DFT results

MgSi2O5 in Pbam; DFT-HSE06; calculated minimum direct energy gap 6.95 eV
NbAu2 in I4/mmm; DFT-r2SCAN; volumetric mass density 15.43 g cm⁻³; atomization energy per atom 4.57 eV/atom; total DOS at the Fermi energy 0.61 per eV per atom
Li2HgCl4 in Imma; DFT-r2SCAN; electronic contribution to the dielectric constant from r2SCAN 3.24
MgTi3N4 in Pm-3m; OFR2; magnetization M 0.00 μB/atom
kagome Fe3Sn2 in R-3m, interstitial H; DFT-r2SCAN; total magnetic moment of the cell with one extra H atom relative to the pristine cell -0.40 μ_B; net moment loss −ΔM on addition of one H atom 0.40 μ_B
ordered Ba0.5Sr0.5TiO3(211) slab in Fm-3m; DFT-r2SCAN (remark: may be polar); specific surface energy 2.35 J m⁻²
BaSO4 in I41/amd; DFT-r2SCAN; volumetric mass density 4.48 g cm⁻³; decomposition energy ΔEd (compound minus competing phases) 38 meV/atom; atomization energy per atom 5.14 eV/atom; vs measured: BaSO4 (Pnma): cohesive energy 2929 kJ/mol, or 5.06 eV per atom (298 K, standard enthalpy of atomisation); BaSO4 (rhombic, Pnma): density 4.5 g/cm³
rhodium germanide in P21/c; DFT-r2SCAN; elastic shear modulus 64 GPa; E 170 GPa
NaY2Te4(0001) slab in R-3m; r2SCAN+rVV10; WF 6.37 eV
La2Ni2In in Cmmm; DFT-PBEsol; mean atomic volume 22.1 Å3/atom
Ag2CdSiO4 in Pc; DFT-HSE06; calculated energy band gap 1.73 eV
RbPtBi in I4/mmm; r2SCAN+rVV10; mean atomic volume 39.7 Å3/atom
CoSn4 in Ccce; DFT-r2SCAN; formation enthalpy 0.09 eV/atom
CsCdAl3Sn2Ge6Te4 in R-3m; r2SCAN+rVV10; volumetric mass density 4.61 g cm⁻³; decomposition energy ΔEd (compound minus competing phases) 54 meV/atom; atomization energy per atom 3.50 eV/atom
BaCu2O2 in I41/amd, (101) surface; DFT-r2SCAN; specific surface energy 0.84 J m⁻²
ordered Hf0.5Zr0.5I4 in P2; DFT-HSE06; calculated minimum direct energy gap 2.92 eV; calculated energy gap including spin-orbit interaction 2.57 eV